According to PBEsol ΔSCF on r2SCAN+rVV10 geometries, an O atom (bonded to C and In; accepting an H bond from O; one of 6 alike) of intact adsorbed In(acac)3 on surface-hydroxylated (0001) α-Al2O3 (areal density of bridging OH = 15.3 nm⁻²) (areal coverage of 0.73 per square nanometer) (remark: not checked against measurements) has a core-level O 1s binding-energy shift (relative to O bonded to C and In in gaseous In(acac)3) of -0.92 eV. At the r2SCAN ΔSCF on r2SCAN+rVV10 geometries level, an O atom (in C3NiO3; bonded to C, and to W of the surface; one of 2 alike) of the adsorbed product of the step Ni(CO)4 → Ni(CO)3* + CO* on W(110) (clean surface) (areal coverage of 0.88 per square nanometer) (remark: not checked against measurements; the product may have lower forms) shows an O 1s binding energy shift relative to O bonded to C in gas-phase Ni(CO)4 (work function of the adsorbate-free surface added) of -4.70 eV, an O 1s BE shift, initial-state part (adsorbate-free surface WF added, reference: O bonded to C in gas-phase Ni(CO)4) of -1.07 eV and an O 1s BE shift due to final-state effects, referenced to O bound to C in Ni(CO)4 vapor (WF of the adsorbate-free surface added to the BE) of -3.63 eV. According to HSE06 ΔSCF on r2SCAN geometries, an O atom (neighbours Ga at 1.91 Å (which has 4 O), Ga at 1.95 Å (4 O), Ga at 2.05 Å (5 O), Ga at 2.23 Å (5 O); 2.84 Å from the defect) at an O vacancy with one H 2.1 Å away (charge -1; as H on metal; the missing O was bonded to 3 Ga; the metals nearest to the vacant site are Ga at 1.7 Å, In at 1.7 Å, Ga at 2.7 Å, Ga at 3.3 Å and Ga at 3.4 Å) in non-crystalline In-Ga oxide of metal composition In:Ga = 1:1 (remark: not checked against measurements; a learned potential made the glass; metals trap two of the electrons, and in HSE06 such forms are almost never as stable as charge +1; includes a lasting rearrangement of the glass; without the cell's charged background, about 0.2 eV higher per unit of positive charge) has a ΔEB(O 1s) with respect to the pristine-film O average of 1.27 eV. At the HSE06 ΔSCF on r2SCAN geometries level, an O atom (neighbours Ga at 1.88 Å (which has 6 O), Ga at 1.92 Å (5 O), Zn at 1.94 Å (4 O), Zn at 2.37 Å (5 O)) in amorphous In-Ga-Zn-O (In:Ga:Zn = 3:2:1) (pristine structure from quench run 6) (remark: not checked against measurements; a learned potential made the glass) shows a ΔEB(O 1s) with respect to the pristine-film O average of 0.05 eV. According to PBEsol ΔSCF on HSE06 geometries, an O atom (bonded to 3 Hf at 1.97 to 2.66 Å; 2.8 Å from the defect's centre; 2.5 Å into the amorphous HfO2 from the SiO2/HfO2 interface nearest the channel's upper face) at an O vacancy (charge 0; 2.9 Å into the amorphous HfO2 from the SiO2/HfO2 interface nearest the channel's upper face) in a stack of HfO2 on SiO2/Si(110) (remark: atoms' shifts narrowly missed their lab check; one small model of the interface; not converged with the cell's size) has an O 1s core-level shift relative to the same atom in the defect-free structure of -0.01 eV and an initial-state part of the defect-induced O 1s BE shift (same atom, with vs. without the defect) of 0.13 eV. According to HSE06 ΔSCF on r2SCAN geometries, an O atom (neighbours Ga at 1.88 Å (which has 4 O), Ga at 1.88 Å (4 O), Zn at 2.04 Å (3 O); 3.13 Å from the defect) at an O vacancy with one H 2.4 Å away (charge -1; as H on metal; the missing O was bonded to 1 Ga and 3 Zn; the metals nearest to the vacant site are Zn at 1.6 Å, Ga at 1.8 Å, Zn at 2.0 Å, Zn at 2.5 Å and Zn at 3.5 Å) in non-crystalline Ga-Zn oxide of metal composition Ga:Zn = 1:2 (remark: not checked against measurements; a learned potential made the glass; metals trap two of the electrons, and in HSE06 such forms are almost never as stable as charge +1; without the cell's charged background, about 0.2 eV higher per unit of positive charge) has a ΔEB(O 1s) with respect to the pristine-film O average of -0.29 eV. At the PBEsol ΔSCF on r2SCAN+rVV10 geometries level, an O atom (in C4H13N2OSn; bonded to H and Sn, and to Ga of the surface) of the adsorbed product of the step O-Sn(NMe2)3* + H2O → O-Sn(NMe2)2(OH)* + HNMe2 (earlier: Sn(NMe2)4 binds at O-H and loses NMe2 as HNMe2) on hydroxylated (010) face of beta-Ga2O3 bearing 5.8 terminal and 5.8 bridging OH groups per square nanometer (areal coverage of 0.73 per square nanometer) (remark: not checked against measurements; the product may have lower forms) shows an O 1s core-level shift with respect to O bound to 2 H atoms in gaseous H2O of -3.24 eV. According to HSE06 ΔSCF on r2SCAN geometries, the As_Ge–As_Ge complex in rutile GeO2 (charge 0, atom: O with 2 As at 1.77 to 2.14 Å and 1 Ge at 1.89 Å, 1.8 Å from the defect) (remark: such values missed their lab check) has a change in oxygen 1s binding energy from its perfect-crystal value of -0.54 eV. According to PBEsol ΔSCF on r2SCAN+rVV10 geometries, an O atom (bonded to C and Si; one of 3 alike) of intact adsorbed (3-aminopropyl)triethoxysilane on hydroxylated monoclinic ZrO2(-111), with 4.5 bridging OH per nm² (coverage 0.75 per nm²) (remark: not checked against measurements; a bond of the surface opens) has a core-level O 1s binding-energy shift (relative to O bonded to C and Si in gaseous APTES) of 0.26 eV. According to r2SCAN ΔSCF, an O atom (neighbours In at 2.03 Å (which has 6 O), In at 2.03 Å (6 O), In at 2.10 Å (6 O); 3.63 Å from the defect) at an O vacancy holding one H (charge -1; as H on metal; the missing O was bonded to 3 In; nearest metals In at 1.8 Å, In at 2.1 Å, In at 2.4 Å, In at 3.4 Å and In at 3.6 Å) in amorphous In-Zn oxide (In:Zn = 5:1) (remark: not checked against measurements; a learned potential made the glass; it may ionize in a larger cell; metals trap two of the electrons, and in HSE06 such forms are almost never as stable as charge +1; without the cell's charged background, about 0.2 eV higher per unit of positive charge) has a ΔEB(O 1s) with respect to the pristine-film O average of -0.42 eV. According to PBEsol ΔSCF on r2SCAN+rVV10 geometries, an O atom (in ClMoO2; bonded to Mo, and to Co of the surface) of the adsorbed product of the step MoO2Cl2 → MoO2Cl* + Cl* on bare Co(0001) (coverage 1.19 per nm²) (remark: not checked against measurements; the product may have lower forms) has an O 1s binding energy shift relative to O bonded to Mo in gas-phase MoO2Cl2 (work function of the adsorbate-free surface added) of -3.13 eV. At the r2SCAN ΔSCF on r2SCAN+rVV10 geometries level, an O atom (bonded to O, and to P of the surface) of intact adsorbed O2 on clean InP(110) slab (areal coverage of 0.68 per square nanometer) (remark: not checked against measurements; a bond of the surface opens; less sure, as electrons probably drifted into a level that the hole pulls down) shows an O 1s core-level shift with respect to O bound to 2 H atoms in gaseous H2O of -2.91 eV and an O 1s final-state shift (screening part only) vs. O bonded to 2 H in H2O(g) of -5.10 eV. According to r2SCAN ΔSCF on HSE06 geometries, an O atom (bonded to 3 Zr at 2.04 to 2.23 Å; 2.0 Å from the defect's centre; 1.0 Å into the amorphous ZrO2 from the interface) at an O vacancy (charge +2; 1.8 Å into the amorphous ZrO2 from the interface) in a stack of amorphous ZrO2 film on amorphous Al2O3 (remark: atoms' shifts narrowly missed their lab check; one small model of the interface; includes a wider rearrangement of the stack) has an EB − ⟨EB⟩ for O 1s (average taken inside the amorphous ZrO2 without the defect) of 0.68 eV. At the r2SCAN ΔSCF on HSE06 geometries level, an O atom (bonded to 1 H at 0.99 Å, 1 Al at 1.79 Å and 1 Ga at 2.04 Å; bonded to the added H; 0.8 Å into the amorphous InGa3Zn2O8 from the interface) at interstitial H (charge +1; 1.6 Å into the amorphous InGa3Zn2O8 from the interface) in a stack of amorphous Al2O3 film on amorphous InGa3Zn2O8 (remark: atoms' shifts narrowly missed their lab check; one small model of the interface) shows an O 1s core-level shift relative to the same atom in the defect-free structure of 1.93 eV. At the r2SCAN ΔSCF on HSE06 geometries level, an O atom (bonded to 1 Si at 1.62 Å and 2 In at 2.04 to 2.36 Å; 3.1 Å from the defect's centre; 0.5 Å into the amorphous InGaZnO4 from the interface) at an O vacancy with added 2 H (charge +2; 1.1 Å into the amorphous SiO2 from the interface) in a stack of amorphous SiO2 on amorphous InGaZnO4 (model 2) (remark: atoms' shifts narrowly missed their lab check; one small model of the interface) shows an O 1s core-level shift relative to the same atom in the defect-free structure of 1.00 eV. According to LAK ΔSCF on r2SCAN geometries, an O atom (of a hydroxyl; neighbours In at 2.09 Å (which has 4 O), In at 2.35 Å (7 O), In at 2.53 Å (6 O); H at 0.974 Å; 0.97 Å from the defect) at interstitial H (charge -1; as a hydroxyl; nearest metals Ga at 2.3 Å, In at 2.4 Å, In at 2.5 Å, In at 2.7 Å and In at 2.8 Å) in non-crystalline In-Ga oxide of metal composition In:Ga = 2:1 (remark: a learned potential made the glass; it may ionize in a larger cell; metals trap two of the electrons, and in HSE06 such forms are almost never as stable as charge +1; without the cell's charged background, about 0.2 eV higher per unit of positive charge) has a ΔEB(O 1s) with respect to the pristine-film O average of 0.95 eV. At the r2SCAN ΔSCF on HSE06 geometries level, an O atom (bonded to 3 Si at 1.79 to 1.85 Å; 4.3 Å from the defect's centre; 4.5 Å into the amorphous SiO2 from the interface) at an O vacancy (charge +2; 5.5 Å into the amorphous SiO2 from the interface) in a stack of SiO2 on GaN(1-100) (remark: atoms' shifts narrowly missed their lab check; one small model of the interface) shows an EB − ⟨EB⟩ for O 1s (average taken inside the amorphous SiO2 without the defect) of 3.12 eV. At the HSE06 ΔSCF on r2SCAN geometries level, an O atom (of a hydroxyl; neighbours Ga at 1.82 Å (which has 4 O), Ga at 2.05 Å (6 O); H at 0.980 Å; 0.98 Å from the defect) at interstitial H (charge -1; as a hydroxyl; nearest metals Ga at 2.3 Å, Ga at 2.6 Å, In at 2.7 Å, Ga at 2.8 Å and Ga at 3.1 Å) in non-crystalline In-Ga oxide of metal composition In:Ga = 1:5 (remark: a learned potential made the glass; metals trap two of the electrons, and in HSE06 such forms are almost never as stable as charge +1; without the cell's charged background, about 0.2 eV higher per unit of positive charge) shows a ΔEB(O 1s) with respect to the pristine-film O average of 1.68 eV. At the r2SCAN ΔSCF level, an O atom (bonded to 3 Al at 1.83 to 1.91 Å; 4.1 Å into the amorphous Al2O3 from the electrode's outer plane) in a stack of amorphous Al2O3 sandwiched between two Pt(111) electrodes (remark: atoms' shifts narrowly missed their lab check; one small model of the interface; the shift's zero is unsure by a few tenths of an eV) shows an EB − ⟨EB⟩ for O 1s (average taken in amorphous Al2O3, 3–5.5 Å from the metal) of -0.68 eV. At the r2SCAN ΔSCF level, the Mo_In–V_In complex in c-In2O3 (charge 0, on the In site with 6 O at 2.18 Å and the In site with 6 O at 2.13 to 2.23 Å, atom: O with 1 Mo at 1.78 Å and 1 In at 2.29 Å, 1.8 Å from the defect) (remark: such values missed their lab check) shows a change in oxygen 1s binding energy from its perfect-crystal value of 0.94 eV, an initial-state component of the oxygen 1s XPS chemical shift, referenced to the defect-free host of 1.30 eV and a final-state contribution to the O 1s core-level shift relative to the perfect crystal of -0.36 eV. According to r2SCAN ΔSCF on r2SCAN+rVV10 geometries, an O atom (in C5MoO5; bonded to C, and to 3 Ta of the surface; one of 3 alike) of the adsorbed product of the step Mo(CO)6 → Mo(CO)5* + CO* on bare Ta(110) (coverage 0.81 per nm²) (remark: not checked against measurements; the product may have lower forms) has a core-level shift (CLS) of O 1s, after addition of the surface's pre-adsorption work function, with respect to O bound to C in the free hexacarbonylmolybdenum(0) molecule of -2.80 eV, an initial-state part of the O 1s shift (relative to O bonded to C in gaseous hexacarbonylmolybdenum, after adding the adsorbate-free surface's work function) of 0.17 eV and a final-state (screening) part of the O 1s shift (relative to O bonded to C in gaseous hexacarbonylmolybdenum, after adding the adsorbate-free surface's work function) of -2.97 eV. At the HSE06 ΔSCF on r2SCAN+rVV10 geometries level, an O atom (in OH; bonded to H, and to Si of the surface) of reacted H2O2 (split into OH (on Ge and Si) and OH (on Si)) on bare Si0.5Ge0.5(100) slab with surface dimers buckled in a p(2 × 2) pattern (areal coverage of 0.82 per square nanometer) (remark: not checked against measurements; one random arrangement of the alloy; other products may be lower) shows an O 1s binding energy shift relative to the O atom bonded to H and O in gas-phase H2O2 of -3.84 eV. At the HSE06 ΔSCF on r2SCAN+rVV10 geometries level, an O atom (bonded to C and Ti; accepting an H bond from N; one of 4 alike) of intact adsorbed Ti(OiPr)4 on (0001) face of beta-Si3N4 bearing 6.0 NH2 and 6.0 NH species per square nanometre (areal coverage of 0.67 per square nanometer) (remark: not checked against measurements) shows an O 1s core-level shift (CLS) vs. O bonded to C and Ti in gas-phase Ti(OiPr)4 of -1.50 eV. At the HSE06 ΔSCF on r2SCAN geometries level, an O atom (neighbours In at 2.08 Å (which has 5 O), Ga at 2.11 Å (5 O), In at 2.14 Å (5 O), Zn at 2.14 Å (4 O); 2.79 Å from the defect) at an O vacancy (charge +2; the missing O was bonded to 1 In, 1 Ga and 1 Zn; nearest metals Zn at 2.3 Å, In at 2.4 Å, Ga at 2.6 Å, In at 3.0 Å and In at 3.2 Å) in amorphous In-Ga-Zn oxide (In:Ga:Zn = 2:3:1) (remark: not checked against measurements; a learned potential made the glass; includes a lasting rearrangement of the glass; without the cell's charged background, about 0.2 eV higher per unit of positive charge) shows a ΔEB(O 1s) with respect to the pristine-film O average of 0.00 eV. At the r2SCAN ΔSCF level, the O atom (of those within 4 Å) whose 1s level changes most at an O vacancy holding one H (charge -1; with two electrons trapped on metals) in amorphous In-Ga-Zn-O (In:Ga:Zn = 1:1:4) (remark: not checked against measurements; a learned potential made the glass; without the cell's charged background, about 0.2 eV higher per unit of positive charge; most sites may ionize in a larger cell; some sites include a lasting rearrangement of the glass; most sites are probably less stable than at charge +1) shows an O 1s BE shift vs. the defect-free film's O mean (average of 22 sites) of -0.38 eV, an O 1s chemical shift with respect to the average O 1s binding energy in the defect-free film, lowest of 22 sites of -1.39 eV, a highest O 1s core-level shift among 22 sites, relative to the mean O 1s binding energy of the defect-free film of 0.67 eV, an average O 1s chemical shift for oxygen bonded to 1 In, 1 Ga and 2 Zn (3 sites, relative to the mean oxygen binding energy in the defect-free film) of -0.06 eV and a ΔBE(O 1s) vs. the defect-free film's O mean, avg. of the 4 sites bonded to 1 In + 3 Zn of -0.99 eV. At the r2SCAN ΔSCF on HSE06 geometries level, an O atom (bonded to 1 Si at 1.60 Å and 1 Zr at 2.00 Å with an angle of 102°; 2.3 Å from the defect's centre; 1.4 Å into the amorphous SiO2 from the interface) at interstitial H (charge -1; 2.5 Å into the amorphous SiO2 from the interface) in a stack of amorphous ZrO2 film on amorphous SiO2 (remark: atoms' shifts narrowly missed their lab check; one small model of the interface; includes this model's interface dipole) shows an EB − ⟨EB⟩ for O 1s (average taken inside the amorphous ZrO2 without the defect) of -0.09 eV. At the LAK ΔSCF on r2SCAN geometries level, an O atom (neighbours Ga at 1.91 Å (which has 4 O), Ga at 1.93 Å (4 O), Ga at 2.00 Å (4 O); 2.1 Å from the defect) at an O vacancy (charge +2; the missing O was bonded to 3 Ga; nearest metals Ga at 1.9 Å, Ga at 2.8 Å, Ga at 2.9 Å, Ga at 3.1 Å and Ga at 3.6 Å) in non-crystalline Ga-Zn oxide of metal composition Ga:Zn = 5:1 (remark: not checked against measurements; a learned potential made the glass; includes a lasting rearrangement of the glass; without the cell's charged background, about 0.2 eV higher per unit of positive charge) shows a ΔEB(O 1s) with respect to the pristine-film O average of 0.95 eV. At the r2SCAN ΔSCF on r2SCAN+rVV10 geometries level, a surface O atom (bonded to H and 3 La, and to Mo of the adsorbate; donating an H bond to Cl; 0.1 Å below the adsorbate-free surface's top heavy atom) beside intact adsorbed MoO2Cl2 on hydroxylated h-La2O3(0001) with 10.0 OH nm⁻² (areal coverage of 0.83 per square nanometer) (remark: its lab check passed, but had no case like this; one of several forms of this termination; the surface is metastable, as it has a lower form; partly dissociated, with a bond stretched by over 18%; the substrate's O line converged slowly; a bond of the surface opens; a little less sure, as it converged slowly) shows an oxygen 1s core-electron binding energy shift (ΔCEBE) from the same level in the substrate of 2.46 eV and an O 1s core-level shift from the substrate line (final-state part only) of 1.16 eV.